Calculated properties

We ran rev-vdW-DF2 on a neutral Mo vacancy (next to 3 S and 3 Te) in Mo2S3Te (P3m1) (24-atom cell) and found that its mean radial displacement of the defect's first coordination shell (positive outward) is -0.056 Å and its maximum atomic displacement in the host lattice is 0.153 Å. We ran DFT (r2SCAN) on a neutral Ga vacancy (site 1 of 3) in GaAlAs2 (P3m1) (36-atom cell) and found that its mean radial displacement of the defect's first coordination shell (positive outward) is -0.199 Å and its maximum atomic displacement in the host lattice is 0.216 Å. We ran PBE+D3(BJ) on a neutral Te-on-Ga antisite (site 4 of 4) in Ga4TeSeS2 (P3m1) (32-atom cell) and found that its mean radial displacement of the defect's first coordination shell (positive outward) is 0.309 Å and its maximum atomic displacement in the host lattice is 0.359 Å. We ran DFT-PBEsol on a neutral vacancy on the Sn sublattice in Sn2SSe (R-3m) (28-atom cell) and found that its mean radial displacement of the defect's first coordination shell (positive outward) is 0.099 Å and its maximum atomic displacement in the host lattice is 0.175 Å. We ran DFT-PBE on a neutral As-on-In antisite in In4As3P (P-43m) (32-atom cell) and found that its mean radial displacement of the defect's first coordination shell (positive outward) is -0.027 Å and its maximum atomic displacement in the host lattice is 0.046 Å. We ran PBE+D3(BJ) on a neutral Bi-on-Se antisite (6-fold site) in BiSb3Se2Te4 (Cm) (30-atom cell) and found that its mean radial displacement of the defect's first coordination shell (positive outward) is 0.081 Å and its maximum atomic displacement in the host lattice is 0.134 Å. We ran DFT-PBEsol on a neutral vacancy on the Si sublattice in GeSiO4 (P21) (24-atom cell) and found that its mean radial displacement of the defect's first coordination shell (positive outward) is -0.266 Å and its maximum atomic displacement in the host lattice is 0.642 Å. We ran DFT (LDA) on a neutral Mg vacancy in MgO (P42/mnm) (32-atom cell) and found that its mean radial displacement of the defect's first coordination shell (positive outward) is 0.230 Å and its maximum atomic displacement in the host lattice is 0.334 Å. When a neutral vacancy on the W sublattice in NbWS4 (R3m) (24-atom cell) is calculated with PBE+D3(BJ), the mean radial displacement of the defect's first coordination shell (positive outward) is 0.037 Å and the maximum atomic displacement in the host lattice is 0.087 Å. When a neutral La-on-Pd antisite in La2PdCuSb4 (P-4m2) (32-atom cell) is calculated with DFT-PBEsol, the mean radial displacement of the defect's first coordination shell (positive outward) is 0.280 Å and the maximum atomic displacement in the host lattice is 0.705 Å. We ran DFT (r2SCAN) on a neutral vacancy on the Ag sublattice in B2 AgY (32-atom cell) and found that its mean radial displacement of the defect's first coordination shell (positive outward) is -0.027 Å and its maximum atomic displacement in the host lattice is 0.027 Å. When a neutral vacancy on the Ge sublattice (site 10 of 13) in Ge13Si (R3m) (42-atom cell) is calculated with DFT (r2SCAN), the mean radial displacement of the defect's first coordination shell (positive outward) is -0.337 Å and the maximum atomic displacement in the host lattice is 0.365 Å. When a neutral Mo-on-Te antisite (next to 3 W) in WMoSe2Te2 (P3m1) (24-atom cell) is calculated with rev-vdW-DF2, the mean radial displacement of the defect's first coordination shell (positive outward) is -0.144 Å and the maximum atomic displacement in the host lattice is 0.163 Å. We ran DFT-PBEsol on a neutral vacancy on the Se sublattice in TlBiSe2 (R-3m) (28-atom cell) and found that its mean radial displacement of the defect's first coordination shell (positive outward) is -0.083 Å and its maximum atomic displacement in the host lattice is 0.142 Å. We ran DFT-PBE on a neutral vacancy on the Mo sublattice in TaWMo (P3m1) (27-atom cell) and found that its mean radial displacement of the defect's first coordination shell (positive outward) is -0.049 Å and its maximum atomic displacement in the host lattice is 0.147 Å. When a neutral O vacancy (site 1 of 3) in orthorhombic tridymite (SiO2) (C2221) (36-atom cell) is calculated with DFT-PBEsol, the mean radial displacement of the defect's first coordination shell (positive outward) is -0.313 Å and the maximum atomic displacement in the host lattice is 0.854 Å.